{"compound": "PdIrCo6", "space_group": "Pmm2", "method": "SevenNet-l3i5 (machine-learned potential)", "ΔE_mix vs. P-6m2 IrCo₃ and P-6m2 PdCo₃ [meV atom⁻¹]": 23.79}